Calculated properties

AlGa4InN6 [Cm] was studied in DFT (PBEsol), where its mean electron effective mass equals 0.18 electron masses.
AlB3N4 [Imm2] (at 0.5 GPa) was studied in PBE+D3(BJ), where its mean electron effective mass equals 0.63 electron masses.